Computed values

Within rev-vdW-DF2, PH* + * → H* + P* on Al/Ni-terminated NiAl(110), with * a surface site is found to have a r(P···H) of the scissile bond in the transition structure of 1.90 Å, a TS imaginary mode frequency with a frozen slab (absolute value) of 416 cm^-1, a net charge on the adsorbate at the saddle point (Bader partitioning) of -0.97 e and a change in forward activation energy on including zero-point energy of -0.09 eV.